monoclinic Ge₄S₂SeTe (#8), at 1.5 GPa; r2SCAN meta-GGA; softest optical mode frequency at q = 0 (negative if unstable) 57.95 cm^-1